Computed values

Compound  Case  Method  Remark  Result
amorphous SiO2 with 4.1 OH per nm²  reaction O-H* + SiH3Cl → O-SiH3* + HCl (first ligand exchange), 1.45 nm² cell  transition-state theory on rev-vdW-DF2//r²SCAN+rVV10  r2SCAN+rVV10 missed its lab check on barriers; one patch of a glass that a learned potential made  log10 of the rate constant of crossing the barrier in s⁻¹ (from the adsorbed state, 300 °C) 2.3; log10 of the rate constant of crossing the barrier in s⁻¹ (from the adsorbed state, 400 °C) 3.6
β-Si3N4(0001) with 6.0 NH2 and 6.0 NH per nm²  reaction N-H* + CoCp(CO)2 → N-Co(CO)2* + CpH (first ligand exchange), 1.50 nm² cell  transition-state theory on HSE06-D3(BJ)//r²SCAN+rVV10  r2SCAN+rVV10 missed its lab check on barriers  log10 of the rate constant of crossing the barrier in s⁻¹ (from the adsorbed state, 100 °C) -17.1; log10 of the rate constant of crossing the barrier in s⁻¹ (from the adsorbed state, 200 °C) -10.8; log10 of the rate constant of crossing the barrier in s⁻¹ (from the adsorbed state, 300 °C) -6.8; log10 of the rate constant of crossing the barrier in s⁻¹ (from the adsorbed state, 400 °C) -3.9